DFT results

Within r2SCAN+rVV10, polar orthorhombic ZrO2 (space group Pca2_1) with 3.12% of the cations replaced by Lu and 3.12% by Ta (zero stress, single Zr30LuTaO64 SQS cell, homogeneous polarization switching with polar and spacer layers interchanged) (remark: this method missed its lab check; another path to the same state is lower; real films switch at far lower fields) is found to have an intrinsic coercive field from the path's steepest slope (forward) of 15.5 MV/cm and an intrinsic coercive field from the path's steepest slope (backward) of 15.5 MV/cm.
Within HSE06-D3(BJ)//r2SCAN+rVV10, the ligand transfer F* + Hhfac → hfac* + HF, which hands hfac to a top Hf atom (originally bonded to 5 F and 3 O) on fluorinated monoclinic HfO2(-111), with 18.3 F per nm² (1.31 nm² cell) (remark: r2SCAN+rVV10 missed its lab check on barriers; includes a rearrangement after desorption; the barrier may be largely the molecule's release from another site; the starting site has a lower form; the surface is metastable, as it has a lower form) is found to have an overall barrier (largest rise from any state to a later one, desorption included) of 1.23 eV.
Within a collision-limit estimate on PBE0-D3(BJ), the gas-phase reaction YCp3(thf) → YCp3 + THF (thf: tetrahydrofuran) (remark: not checked against measurements) is found to have a log10 of an upper bound on the high-pressure rate constant in s⁻¹ (200 °C) of 12.3.
Within HSE06 on r2SCAN geometries, an O atom (bonded to 2 In and 2 Zn at 1.93 to 2.22 Å) in a-InGaZnO4 (cooling rate 270 K/ps) (defect-free, melt-quenched sample 4) (remark: such values missed their lab check; a learned potential made the glass) is found to have a quadrupole coupling C_Q of ¹⁷O of 2.17 MHz.